dissociation of Ru(C6H6)(chd)* into Ru(cyclo[CCHCHCHCHCH])(chd)* and H* on Ru(0001) predosed with 2.5 CN per nm², 1.59 nm² cell, chd: 1,3-cyclohexadiene
functional: harmonic transition-state theory on RPBE//rev-vdW-DF2
remark: an adsorbate's ring lies on the surface, and has nearly left its metal
log10 of the backward rate constant in s⁻¹ (300 °C, per site at unit coverages): -7.9

MoO2I2* → MoO2I* + I* on Mo(111)
functional: harmonic transition-state theory on rev-vdW-DF2
remark: this method missed its lab check on barriers; a pose with a barely broken bond is lower; it probably has a faster way to split
log10 of the backward rate constant in s⁻¹ (300 °C, per site at unit coverages): 6.6

SiH3CH3* splitting into CH3* and SiH3* on the (112) facet of tetragonal WSi2, Si-terminated, with 14.5 Si per nm² preadsorbed, cell cross-section 1.24 nm^2
functional: harmonic transition-state theory on r²SCAN+rVV10//rev-vdW-DF2
remark: the same calculation in rev-vdW-DF2 missed its lab check on clean surfaces' barriers; the surface itself rearranges; an adsorbed state may be short-lived; the layer rearranges into a lower form than its reference; the search may have missed a lower arrangement of the layer
log10 of the backward rate constant in s⁻¹ (300 °C, per site at unit coverages): -17.1

the reaction Si2H6* → 2 SiH3* on Ni/Si-terminated NiSi(111) precovered with 1.9 (EtCp) per nm², 1.54 nm² cell
functional: harmonic transition-state theory on RPBE//rev-vdW-DF2
remark: the barrier may be far too high, as the top wasn't joined to the reactant; no saddle, as the path falls straight to the products
log10 of the backward rate constant in s⁻¹ (300 °C, per site at unit coverages): -8.3

reaction Mo((CH3)3CN)2(N(CH3)2)2* → Mo((CH3)3CN)(N(CH3)2)2* + (CH3)3CN* on Mo/Si-terminated tetragonal MoSi2(110)
functional: harmonic transition-state theory on RPBE//rev-vdW-DF2
log10 of the backward rate constant in s⁻¹ (300 °C, per site at unit coverages): -11.0
log10 of the reaction probability per collision from the gas (300 °C): -22.0

elementary step Pt(PF3)* → PF3* + Pt* on an Si-terminated PtSi(011) slab (lattice setting b < a < c) carrying 10.1 preadsorbed Si per nm², cell cross-section 1.58 nm^2
functional: harmonic transition-state theory on RPBE//rev-vdW-DF2
remark: the surface itself rearranges; the saddle has no imaginary mode on a rigid slab
log10 of the backward rate constant in s⁻¹ (300 °C, per site at unit coverages): 8.0

surface reaction Ni(CO)4_ads → Ni(CO)3_ads + CO_ads at the Al/Ni-terminated (110) surface of NiAl
functional: harmonic transition-state theory on rev-vdW-DF2
remark: this method missed its lab check on barriers; no saddle was found on the path
log10 of the backward rate constant in s⁻¹ (300 °C, per site at unit coverages): 9.6
log10 of the reaction probability per collision from the gas (300 °C): 0.0

reaction Ru(CO)2* → Ru(CO)* + CO* on Ru/Si-terminated CsCl-type RuSi(110) precovered with 8.2 SiCl per nm², cell cross-section 0.97 nm^2
functional: harmonic transition-state theory on RPBE//rev-vdW-DF2
remark: the layer rearranges into a higher form than its reference, and a lower one may exist; the layer rearranges into a lower form than its reference; the layer has a lower arrangement that the search missed; the barrier may be too high, as the path starts above the reactants' lowest state; the surface itself rearranges; the search may have missed a lower arrangement of the layer; the layer is metastable; no saddle was found on the path
log10 of the backward rate constant in s⁻¹ (300 °C, per site at unit coverages): -17.5